{"compound": "4H-SiC", "space_group": "P63mc, No. 186", "system": "C–Cl defect pair (C_Si–Cl_C), 4H polytype, charge 0, spin 1/2, on the hexagonal site of C and the quasi-cubic site of Si, about Cs symmetry, nucleus: C with 4 Si at 1.83 to 1.89 Å, 1.83 Å from the atom with the most spin", "method": "HSE", "isotropic ¹³C hyperfine coupling constant [MHz]": 26.8, "dipolar part of the ¹³C hyperfine interaction, (A∥ − A_iso)/2 [MHz]": 1.98, "Voronoi spin population of the atom [electrons]": 0.030, "s-orbital spin population in the atom's PAW sphere [electrons]": 0.004, "PAW-sphere p spin population of the atom [electrons]": 0.004}